Computed values

Task: estimate the PET-MAD-S 1.6+D3(BJ) (machine-learned potential) result for ordered W0.25Mo0.75Se2 in P-6m2 (-1% axial strain in the [1-100] direction).
Answer: E(ε) − E(0) 1.035 meV atom⁻¹ and uniaxial stress σ (positive in tension) -1.628 GPa

Task: estimate the PET-MAD-S 1.6 (machine-learned potential) result for a sheet of NbW3S8 (+2.4% uniaxial strain along a shortest lattice vector).
Answer: E(ε) − E(0) 6.632 meV atom⁻¹ and in-plane uniaxial stress (+ tensile, − compressive) 2.746 N/m

Q: What does GGA-PBEsol give for double perovskite MgLa2TiO6 (+0.8% axial strain in the [100] direction)?
A: The E(ε) − E(0) is 0.476 meV atom⁻¹ and the uniaxial stress σ (positive in tension) is 1.759 GPa.

Task: estimate the optB88-vdW result for ordered TiTa1.5Nb1.5C2 in P3m1 (-1.5% axial strain in the [0001] direction).
Answer: E(ε) − E(0) 3.411 meV atom⁻¹ and uniaxial stress σ (positive in tension) -5.670 GPa